S on O's site in monoclinic ZrO2 (P21/c) (charge -1, spin 1/2, on the O site with 3 Zr at a mean 2.09 Å, about C1 symmetry, nucleus: Zr with 7 O at 2.06 to 2.30 Å, 5.63 Å from the atom with the most spin) was studied in r2SCAN on HSE06 geometries (remark: hardly checked against measurements for such a metal; much of the isotropic part may be the PAW potential's error; the isotropic part is numerically unsure by about 3 MHz; the orbital term is left out, and may be large; the isotropic part lacks core polarization; in a test radical the isotropic part was over 25% off the all-electron value), where its ⁹¹Zr Fermi contact term A_iso equals -4.44 MHz.